Q: What does HSE give for the point defect Al_{In} in InN (indium nitride) (remark: this method missed its lab check)?
A: The only stable charge state is 0.00 e.

Task: estimate the DD-RSH-CAM result for the point defect Bi_{As} in GaAs (gallium arsenide) (remark: a further charge may be stable).
Answer: only stable charge state 0.00 e

Task: estimate the DD-RSH-CAM result for the point defect Sc_{Ga} in GaN (gallium nitride).
Answer: only stable charge state 0.00 e

Task: estimate the DD-RSH-CAM result for Hf on Ti's site in tetragonal PbTiO3 (P4mm).
Answer: only stable charge state 0.00 e

Q: What does HSE give for the point defect Hf_{Ge} in ordered Ge0.25Si0.75 (#115) (ordered alloy) (remark: this method missed its lab check)?
A: The only stable charge state is 0.00 e.

Q: What does r2SCAN+rVV10 with HSE06 band edges give for the point defect Ba_{Ge} in α-germanium telluride (remark: this method missed its lab check)?
A: The only stable charge state is 0.00 e.

Q: What does DD-RSH-CAM give for Au on Cu's site in Cu2O (Pn-3m) (remark: a further charge may be stable)?
A: The only stable charge state is 0.00 e.

Q: What does HSE give for the point defect Zr_{Si} in 3C-silicon carbide?
A: The only stable charge state is 0.00 e.

Q: What does HSE give for the point defect O_{Se} in ZnSe (zinc selenide)?
A: The only stable charge state is 0.00 e.

Q: What does HSE give for the point defect As_{Sb} in AlSb (aluminum antimonide)?
A: The only stable charge state is 0.00 e.

Q: What does DD-RSH-CAM give for Pb on Ge's site in zinc-blende GeSi (F-43m)?
A: The only stable charge state is 0.00 e.

Q: What does HSE give for the point defect Te_{S} in 2H-tungsten disulfide (#194)?
A: The only stable charge state is 0.00 e.

Task: estimate the r2SCAN+rVV10 with HSE06 band edges result for Ga on As's site in alpha-As2Te3 (C2/m) (on the 4i site with 6 Te neighbours at a mean 2.88 Å) (remark: a further charge may be stable; this method missed its lab check).
Answer: only stable charge state 0.00 e

Task: estimate the r2SCAN+rVV10 with HSE06 band edges result for Pt on Sn's site in alpha-SnO (P4/nmm) (remark: a further charge may be stable; this method missed its lab check).
Answer: only stable charge state 0.00 e

Task: estimate the r2SCAN with HSE06 band edges result for the point defect Zr_{Ti} in anatase (titanium dioxide) (remark: a further charge may be stable).
Answer: only stable charge state 0.00 e

Task: estimate the HSE result for the point defect O_{i} in cubic boron arsenide (remark: a further charge may be stable; a lower state may be missing; this method missed its lab check).
Answer: only stable charge state 0.00 e

Q: What does HSE give for O on S's site in wurtzite CdS (P63mc)?
A: The only stable charge state is 0.00 e.

Q: What does r2SCAN+rVV10 with HSE06 band edges give for the point defect O_{i} in InAs (indium arsenide) (remark: a further charge may be stable; a lower state may be missing; this method missed its lab check)?
A: The only stable charge state is 0.00 e.

Q: What does HSE give for the point defect Zn_{Cd} in cadmoselite (cadmium selenide)?
A: The only stable charge state is 0.00 e.

Q: What does DD-RSH-CAM give for the point defect Pd_{i} in 2H-molybdenum disulfide (remark: a lower state may be missing; a further charge may be stable; this method missed its lab check)?
A: The only stable charge state is 0.00 e.

Q: What does HSE give for the point defect Er_{Al} in CuAu-ordered Ga0.5Al0.5As (#115) (ordered alloy)?
A: The only stable charge state is 0.00 e.

Q: What does DD-RSH-CAM give for the point defect Al_{Ga} in GaSb (gallium antimonide)?
A: The only stable charge state is 0.00 e.

Task: estimate the r2SCAN+rVV10 with HSE06 band edges result for the point defect B_{In} in ordered In0.75Al0.25As (#215) (ordered alloy).
Answer: only stable charge state 0.00 e

Task: estimate the DD-RSH-CAM result for the point defect Li_{i} in α-silicon nitride (remark: the carriers may be the host's own; a lower state may be missing; a further charge may be stable; this method missed its lab check).
Answer: only stable charge state 1 e